First-principles data

| Formula | Space group | Method | Result |
|---|---|---|---|
| Ba2YbRuO6 | Fm-3m | r2SCAN meta-GGA | elastic constant C11 298 GPa; elastic constant C12 78.0 GPa; elastic constant C44 75.5 GPa |
| Ca2AlRhO5 | Cmc21 | r2SCAN meta-GGA | elastic constant C44 62.7 GPa; elastic constant C55 51.4 GPa; elastic constant C66 70.2 GPa |
| tetragonal Sc4TiIn3 | I4/mmm | r2SCAN meta-GGA | elastic constant C11 144 GPa; elastic constant C12 12.3 GPa; elastic constant C13 67.6 GPa; elastic constant C33 92.0 GPa; elastic constant C44 68.5 GPa; elastic constant C66 16.8 GPa |
| Ba2Au4Ge3As | P-4m2 | r2SCAN meta-GGA | elastic constant C11 101 GPa; elastic constant C12 56.6 GPa; elastic constant C13 63.7 GPa; elastic constant C33 108 GPa; elastic constant C44 38.1 GPa; elastic constant C66 25.8 GPa |
| tetragonal Y2MgPt4Ga3 | P-4m2 | r2SCAN meta-GGA | elastic constant C11 159 GPa; elastic constant C12 125 GPa; elastic constant C13 107 GPa; elastic constant C33 187 GPa; elastic constant C44 45.0 GPa; elastic constant C66 68.0 GPa |
| orthorhombic Ag3NbTe2S2 | Cmm2 | r2SCAN+rVV10 | elastic constant C44 7.5 GPa; elastic constant C55 6.1 GPa; elastic constant C66 19.6 GPa |
| Mg3PdO2(BO3)2 | C2/m | r2SCAN meta-GGA | elastic constant C44 54.1 GPa; elastic constant C55 102 GPa; elastic constant C66 45.5 GPa; elastic constant C15 -11.7 GPa; elastic constant C25 -11.5 GPa; elastic constant C35 14.6 GPa |
| monoclinic TaCl4 | C2/m | r2SCAN+rVV10 | elastic constant C44 8.0 GPa; elastic constant C55 5.2 GPa; elastic constant C66 8.1 GPa; elastic constant C15 -2.7 GPa; elastic constant C25 1.2 GPa; elastic constant C35 0.5 GPa |
| triclinic TiV3Mo3 | P-1 | r2SCAN meta-GGA | elastic constant C11 249 GPa; elastic constant C12 161 GPa; elastic constant C13 162 GPa; elastic constant C22 265 GPa; elastic constant C23 148 GPa; elastic constant C33 278 GPa |
| monoclinic Sr3CaN2 | C2/m | r2SCAN+rVV10 | elastic constant C11 33.7 GPa; elastic constant C12 12.6 GPa; elastic constant C13 30.7 GPa; elastic constant C22 81.9 GPa; elastic constant C23 16.5 GPa; elastic constant C33 44.5 GPa |
| tetragonal TiAgZn | P4/nmm | r2SCAN meta-GGA | elastic constant C11 199 GPa; elastic constant C12 53.1 GPa; elastic constant C13 81.4 GPa; elastic constant C33 153 GPa; elastic constant C44 61.8 GPa; elastic constant C66 10.2 GPa |
| orthorhombic Ni2PdSb | Pmmn | r2SCAN meta-GGA | elastic constant C44 51.4 GPa; elastic constant C55 20.8 GPa; elastic constant C66 59.4 GPa |
| orthorhombic FePt | Pmma | r2SCAN meta-GGA | elastic constant C11 343 GPa; elastic constant C12 124 GPa; elastic constant C13 141 GPa; elastic constant C22 415 GPa; elastic constant C23 143 GPa; elastic constant C33 345 GPa |
| trigonal InMoO4 | P-3m1 | r2SCAN+U | elastic constant C11 90.2 GPa; elastic constant C12 46.8 GPa; elastic constant C13 21.0 GPa; elastic constant C33 38.6 GPa; elastic constant C44 12.9 GPa; elastic constant C14 2.7 GPa |
| C10H10Br6N2O2U | P-1 | r2SCAN+rVV10 | elastic constant C45 -3.1 GPa; elastic constant C46 3.8 GPa; elastic constant C56 -1.9 GPa |
| Y5Sb4P | I4/mmm | r2SCAN+rVV10 | elastic constant C11 123 GPa; elastic constant C12 61.5 GPa; elastic constant C13 20.3 GPa; elastic constant C33 167 GPa; elastic constant C44 30.6 GPa; elastic constant C66 73.7 GPa |